DFT results

compound & system & theory & remark & result \\
\hline
gas-phase reaction Hf(CH3)2Cp2 + SiH3NHSiH3 → Hf(N(SiH3)2)(CH3)2Cp + CpH & second reactant: a molecular model of an imide bridge; surface modeled: silicon nitride & ωB97M-V//ωB97X-D3(BJ) & - & Eckart tunneling factor at the highest transition state (100 °C) 3.3; Eckart tunneling factor at the highest transition state (200 °C) 2; Eckart tunneling factor at the highest transition state (300 °C) 1.6; Eckart tunneling factor at the highest transition state (400 °C) 1.4 \\
C₂H₄ on Co/Si-terminated CoSi₂(110) & - & rev-vdW-DF2 & this method missed its lab check on binding energies & harmonic free energy of adsorption at 10 Pa (200 °C) -0.15 eV; harmonic free energy of adsorption at 10 Pa (300 °C) 0.11 eV; harmonic free energy of adsorption at 10 Pa (400 °C) 0.36 eV \\
excess Cu atom in non-crystalline MgAl₂O₄ & charge 0, mean over cells & HSE06 on r2SCAN geometries & not checked against measurements; a learned potential made the glass; charge or spin leaves the guest in some cells; an electronic state is unsure & barrier to migrate 10 Å from its lowest site 1.86 eV \\
c-silicon & Cᵢ-Nᵢ pair, charge 0, Cs symmetry & DFT (r2SCAN) & - & mean distance from N to 3 Si neighbours (for the defect's N, 64-site cell, one k-point) 1.743 Å; mean distance from C to 3 Si neighbours (for the defect's C, 64-site cell, one k-point) 1.810 Å; net spin moment 1 μB \\